Q: What does PBE+U give for Ca1 O1 Pd1 S1 (Pmmm, No. 47)?
A: The DOS within ~0.2 eV of EF is 0.615 states/eV per atom and the ⟨vF⟩ is 2.932 10⁵ m/s.

Q: What does DFT-PBE give for B2 ScRu (Pm-3m)?
A: The DOS within ~0.2 eV of EF is 0.934 states/eV per atom and the ⟨vF⟩ is 5.163 10⁵ m/s.

Q: What does DFT-r2SCAN give for Pt1 Si2 Zr1 (Pmc21, No. 26)?
A: The DOS within ~0.2 eV of EF is 0.456 states/eV per atom.

Q: What does DFT-PBE give for V2N (divanadium nitride) (P42/mnm, No. 136)?
A: The DOS within ~0.2 eV of EF is 0.910 states/eV per atom, the direction-averaged ωp is 4.121 eV, the in-plane Drude plasma frequency is 4.221 eV, the Drude plasma energy ħω_p along the c axis is 3.912 eV, the directionally averaged resistivity–mean free path product is 8.159 10⁻¹⁶ Ω m² and the bulk resistivity × MFP, basal plane is 7.967 10⁻¹⁶ Ω m².

Task: estimate the r²SCAN+rVV10 result for Bi1 Ca1 La2 O6 (R-3, No. 148).
Answer: DOS within ~0.2 eV of EF 0.480 states/eV per atom

Q: What does DFT-PBE give for InWAs3 (R-3c)?
A: The DOS within ~0.2 eV of EF is 0.494 states/eV per atom.

Task: estimate the DFT-PBEsol result for Ni1 Pd1 V1 (P4/nmm, No. 129).
Answer: DOS within ~0.2 eV of EF 1.028 states/eV per atom, electron spin polarization in an energy window around EF 28.86 %, highest spin magnetic moment among all atomic sites 0.754 μB, direction-averaged ωp 3.180 eV, in-plane Drude plasma frequency 3.349 eV and Drude plasma energy ħω_p along the c axis 2.811 eV

Q: What does r²SCAN+SOC give for Cu6 Ir3 Pt1 (P-6m2, No. 187) (under 4 GPa pressure)?
A: The DOS within ~0.2 eV of EF is 0.821 states/eV per atom.

Q: What does DFT-PBEsol give for Al4 Co1 Cu1 Ni2 (Pmmm, No. 47) (ε = +1.5% along [001], all other strain components zero)?
A: The DOS within ~0.2 eV of EF is 0.474 states/eV per atom.

Q: What does DFT-PBE give for a two-dimensional crystal of NbSe2 (niobium diselenide) (using the NbS2 cell parameters)?
A: The DOS within ~0.2 eV of EF is 0.909 states/eV per atom.

Q: What does DFT-PBE give for Co1 Fe2 Ni5 (P4/mmm, No. 123)?
A: The DOS within ~0.2 eV of EF is 0.598 states/eV per atom, the electron spin polarization in an energy window around EF is -49.78 % and the highest spin magnetic moment among all atomic sites is 2.768 μB.

Q: What does DFT-PBEsol give for F1 Sc1 Te3 Zn2 (P-6m2, No. 187) (remark: doubtful)?
A: The DOS within ~0.2 eV of EF is 0.140 states/eV per atom.

Task: estimate the DFT (LDA) result for Al7 Rh1 (Pmmm, No. 47).
Answer: DOS within ~0.2 eV of EF 0.322 states/eV per atom

Q: What does DFT (LDA) give for Ag1 Cr1 Se1 Te1 (R3m, No. 160) (under 8 GPa pressure)?
A: The DOS within ~0.2 eV of EF is 0.555 states/eV per atom, the ⟨vF⟩ is 2.756 10⁵ m/s, the electron spin polarization in an energy window around EF is 23.51 % and the highest spin magnetic moment among all atomic sites is 2.544 μB.

Q: What does LAK give for Zr5VC4 (P-3m1) (on the lattice of Ti5VC4)?
A: The DOS within ~0.2 eV of EF is 0.264 states/eV per atom.

Q: What does DFT-r2SCAN give for Ag1 Er1 Sn1 (F-43m, No. 216)?
A: The DOS within ~0.2 eV of EF is 2.573 states/eV per atom, the ⟨vF⟩ is 0.500 10⁵ m/s, the electron spin polarization in an energy window around EF is -94.73 % and the highest spin magnetic moment among all atomic sites is 2.796 μB.

Q: What does DFT-PBE give for Hf3 N5 Ti2 (C2/m, No. 12) (under biaxial strain of +1.5% in the (100) plane, other dimensions fixed)?
A: The DOS within ~0.2 eV of EF is 0.404 states/eV per atom, the strain energy Es is 8.897 meV/atom and the half-trace of the in-plane stress tensor (compression negative) is 8.334 GPa.

Task: estimate the DFT-PBE result for TiSi (Cmmm) (-0.8% uniaxial strain along [001]).
Answer: DOS within ~0.2 eV of EF 0.603 states/eV per atom, strain energy Es 0.393 meV/atom and uniaxial stress σ (positive in tension) -1.322 GPa

Task: estimate the DFT-PBEsol result for a two-dimensional crystal of O6 Re1 W1 (in-plane strain: +0.5%, biaxial) (remark: doubtful).
Answer: DOS within ~0.2 eV of EF 0.242 states/eV per atom

Q: What does rSCAN give for a sheet of Ge3S2Te3Se?
A: The DOS within ~0.2 eV of EF is 0.462 states/eV per atom.

Q: What does WC give for Li1 Mn1 S2 (R-3m, No. 166) ((10-10) biaxial strain, ε = -2.25%) (remark: not the ground state)?
A: The DOS within ~0.2 eV of EF is 0.462 states/eV per atom, the ⟨vF⟩ is 3.173 10⁵ m/s, the electron spin polarization in an energy window around EF is 69.12 % and the highest spin magnetic moment among all atomic sites is 3.645 μB.

Task: estimate the rVV10 result for CuBr2 (copper(II) bromide) (C2/m, No. 12) (under 3 GPa pressure).
Answer: DOS within ~0.2 eV of EF 0.814 states/eV per atom, ⟨vF⟩ 3.106 10⁵ m/s, shear modulus (VRH average) 13.77 GPa, E_VRH 37.38 GPa and νH 0.358

Task: estimate the DFT (LDA) result for Mo1 S2 Se2 Sn1 (P3m1, No. 156).
Answer: DOS within ~0.2 eV of EF 0.270 states/eV per atom

Q: What does DFT-r2SCAN give for Hf1 N5 Ti2 V2 (R-3m, No. 166) ([0001] axis strained uniaxially by -1.6%)?
A: The DOS within ~0.2 eV of EF is 0.488 states/eV per atom, the strain energy Es is 2.966 meV/atom and the uniaxial stress σ (positive in tension) is -6.167 GPa.

Task: estimate the DFT-PBE result for Cd2 Cr1 O4 (I4/mmm, No. 139) (under 5 GPa pressure).
Answer: DOS within ~0.2 eV of EF 0.320 states/eV per atom, electron spin polarization in an energy window around EF 86.63 % and highest spin magnetic moment among all atomic sites 1.795 μB

Q: What does DFT (LDA) give for Al3 Mo1 (I4/mmm, No. 139) ([110] axis strained uniaxially by -0.8%)?
A: The DOS within ~0.2 eV of EF is 0.750 states/eV per atom and the ⟨vF⟩ is 3.192 10⁵ m/s.

Q: What does DFT-r2SCAN give for Al1 Cu1 (P4/mmm, No. 123) ([110] axis strained uniaxially by -2.25%) (remark: doubtful: it relaxed to a cell whose proportions differ from the given one's by over 8%)?
A: The DOS within ~0.2 eV of EF is 0.283 states/eV per atom, the ⟨vF⟩ is 9.510 10⁵ m/s, the strain energy Es is 3.167 meV/atom and the uniaxial stress σ (positive in tension) is -2.925 GPa.

Q: What does DFT-PBE give for C1 Li1 Ni3 (Pm-3m, No. 221) (using the MgCNi3 cell parameters)?
A: The DOS within ~0.2 eV of EF is 0.850 states/eV per atom, the electron spin polarization in an energy window around EF is 24.42 % and the highest spin magnetic moment among all atomic sites is 0.211 μB.

Q: What does DFT (LDA) give for HfTiSi2 (Cmmm)?
A: The DOS within ~0.2 eV of EF is 0.467 states/eV per atom.

Task: estimate the PBE+D3(BJ) result for 1T-tantalum diselenide (P-3m1, No. 164) ((0001) biaxial strain, ε = -3%).
Answer: DOS within ~0.2 eV of EF 0.445 states/eV per atom, ⟨vF⟩ 6.501 10⁵ m/s, strain energy Es 21.10 meV/atom and half-trace of the in-plane stress tensor (compression negative) -5.729 GPa

Q: What does vdW-DF-C09 give for Ag1 Br6 K2 W1 (Fm-3m, No. 225) (under 2 GPa pressure)?
A: The DOS within ~0.2 eV of EF is 1.088 states/eV per atom.

Task: estimate the DFT-r2SCAN result for Ca1 Pb2 (P63/mmc, No. 194) (under biaxial strain of -3% in the (0001) plane, other dimensions fixed).
Answer: DOS within ~0.2 eV of EF 0.442 states/eV per atom, strain energy Es 22.83 meV/atom and half-trace of the in-plane stress tensor (compression negative) -4.006 GPa